WC run on Lu2Pd2Si (space group Immm) (remark: doubtful) finished: electronic density of states near the Fermi level (within about 0.2 eV) = 0.624 states/eV per atom
SCAN run on Ti3Ru4Cu (space group R-3m) finished: electronic density of states near the Fermi level (within about 0.2 eV) = 0.641 states/eV per atom
r²SCAN+SOC run on Ti3WAl2 (space group P4/mmm) finished: electronic density of states near the Fermi level (within about 0.2 eV) = 0.611 states/eV per atom
vdW-DF2 run on YPdAg4 (space group F-43m) finished: electronic density of states near the Fermi level (within about 0.2 eV) = 0.706 states/eV per atom
optB88-vdW run on Sr2PtCu (space group R3m) finished: electronic density of states near the Fermi level (within about 0.2 eV) = 0.628 states/eV per atom, mean Fermi velocity ⟨vF⟩ = 4.635 10⁵ m/s
DFT (PBEsol) run on Ca2Cu2AsSb (space group P-6m2), (10-10) in-plane biaxial strain of +2.4% finished: electronic density of states near the Fermi level (within about 0.2 eV) = 0.192 states/eV per atom, E_strain = 8.686 meV atom⁻¹, half-trace of the in-plane stress tensor (compression negative) = 2.659 GPa
r²SCAN+SOC run on Ti3Pd5 (space group P4/mmm) finished: electronic density of states near the Fermi level (within about 0.2 eV) = 0.620 states/eV per atom
DFT (PBEsol) run on ScIrCoGa (space group F-43m) finished: electronic density of states near the Fermi level (within about 0.2 eV) = 0.267 states/eV per atom, mean Fermi velocity ⟨vF⟩ = 3.172 10⁵ m/s, VRH shear modulus G = 87.23 GPa, Young's modulus (Voigt–Reuss–Hill average) = 226.7 GPa, elastic stiffness constant C11 = 281.1 GPa, elastic stiffness constant C12 = 142.0 GPa